Calculated properties

1. aqueous [Fe(C6H15NO3)(H2O)5]³⁺, octahedral, sextet, ligand bound by 1 alcohol O, protonated at alcohol O ×2 and amine N; ligand, in any protonation state: triethanolamine: B3LYP-D4/C-PCM with no outer waters Fe–O bond length to the ligand's alcohol group 1.815 Å, min. Fe–water bond length 2.040 Å, largest Fe–O_w bond distance 2.163 Å